* heazlewoodite-type nickel subselenide: DFT (PBE) shear modulus 47 GPa, Young's modulus 124 GPa
* BeCo$_{2}$O$_{4}$ [Fd$\bar{3}$m]: r2SCAN meta-GGA shear modulus 145.2 GPa, Young's modulus 364 GPa
* TlAuS [Pnma]: r2SCAN+rVV10 shear modulus 4.8 GPa, Young's modulus 13.8 GPa
* CsAg$_{4}$BaTe$_{4}$ [P4/mmm]: r2SCAN+rVV10 shear modulus 12 GPa, Young's modulus 31 GPa
* Hf$_{2}$VN$_{3}$ [P$\bar{3}$m1]: r2SCAN meta-GGA shear modulus 175 GPa, Young's modulus 424 GPa
* strontium chlorite [Ccce]: r2SCAN+rVV10 shear modulus 21 GPa, Young's modulus 51 GPa
* LaTiNbO6 [P312]: r2SCAN meta-GGA shear modulus 55.6 GPa, Young's modulus 148 GPa
* lanthanum hexaboride [Pm$\bar{3}$m]: DFT (PBE) shear modulus 129.8 GPa, Young's modulus 312 GPa; vs expt.: Young's modulus 479 GPa (298 K)
* MgNi3B2 [P6222]: r2SCAN meta-GGA shear modulus 97 GPa, Young's modulus 252 GPa
* NbAu2 [P6/mmm]: r2SCAN meta-GGA shear modulus 70 GPa, Young's modulus 187 GPa
* EuPdSb [Pnma]: r2SCAN meta-GGA shear modulus 37 GPa, Young's modulus 95 GPa
* Nb$_{2}$CoB$_{2}$H [P4/mbm], nonmagnetic calculation: r2SCAN meta-GGA shear modulus 143 GPa, Young's modulus 365 GPa
* Lu$_{3}$Cd [P6$_{3}$/mmc]: r2SCAN meta-GGA shear modulus 29 GPa, Young's modulus 74 GPa
* Sr$_{2}$TlIn [Fm$\bar{3}$m]: r2SCAN meta-GGA shear modulus 23.8 GPa, Young's modulus 56 GPa
* lithium hexafluoroaurate [R$\bar{3}$]: r2SCAN+rVV10 shear modulus 22 GPa, Young's modulus 54 GPa
* CaGaAl [P$\bar{6}$m2]: r2SCAN meta-GGA shear modulus 29 GPa, Young's modulus 70 GPa